Q: What does LAK on r2SCAN geometries give for an O atom (bonded to 3 In and 1 Ga; to 3 In without the defect; 3.57 Å from the defect) at interstitial H (charge -1; as a hydroxyl; nearest metals Zn at 2.5 Å, In at 2.9 Å, Ga at 3.3 Å, Ga at 3.4 Å and Zn at 3.6 Å) in low-density amorphous InGaZnO4 (4.75 g/cm³) (remark: such values missed their lab check; a learned potential made the glass; it may ionize in a larger cell; metals trap two of the electrons, and in HSE06 such forms are almost never as stable as charge +1)?
A: The nuclear quadrupole coupling constant C_Q of ¹⁷O is 4.64 MHz.